Calculated properties

[Ru(C2O4)3]³⁻ anion in water, octahedral, doublet, ligand bound by 6 carboxyl O; ligand, in any protonation state: oxalate | ωB97M-V/SMD//B3LYP-D4 with no outer waters | Wiberg bond order from Ru to the ligand's carboxyl O: 0.39